| Crystal | Method | Li-N distance (centre to ligand) [Å] | Intrinsic atomic orbital charge on the central Li [e] | Bader charge on the central Li [e] |
|---|---|---|---|---|
| gaseous Li(NEt2) | PBE0-D3(BJ) | 1.752 | 0.88 | 0.90 |